Calculated properties

| crystal | case | method | remark | change in work function on coating [eV] |
|---|---|---|---|---|
| unmodified iridium (111) | ordered monolayer of the phosphonic acid C6H6F9O3P (R-PO(OH)2 → RPO3H* + ½ H2, R = 1H,1H,2H,2H-perfluorohexyl), 2.62 molecules per nm², 1 per cell | r2SCAN+rVV10 on rev-vdW-DF2 geometries | this kind of calculation missed its lab check; such changes were mostly too negative | 0.11 |
| clean RuAl(110) surface | ordered monolayer of the thiol C8H18S (R-SH → RS* + ½ H2, R = octyl), 5.32 molecules per nm², 2 per cell | r2SCAN+rVV10 on rev-vdW-DF2 geometries | this kind of calculation missed its lab check; r2SCAN+rVV10's magnetism here may be an artefact; such changes were mostly too negative | -1.43 |